{"formula": "amorphous SiO2 with 4.1 OH per nm²", "case": "reaction O-H* + MoCl5 → O-MoCl4* + HCl at a full inhibitor layer of 2,2,6,6-tetramethyl-3,5-heptanedione (enol) (bound by Hthd + OH* → C11H19O2* + H2O; 1.4 per nm²), less one molecule per cell,, 1.45 nm² cell, gas at 10 Pa", "xc": "transition-state theory on rev-vdW-DF2//r2SCAN+rVV10", "remark": "not checked against measurements; from a constrained structure, not a true saddle; one patch of a glass that a learned potential made; the products lie above the transition state; the slab has a lower form; with estimated vibrations", "Arrhenius E_a of the reaction from the adsorbed state at 400 °C [eV]": 0.46, "log10(k/s⁻¹) from the adsorbed state at 400 °C": 9.7, "log10 of the reaction probability per surface collision at 400 °C": -0.5}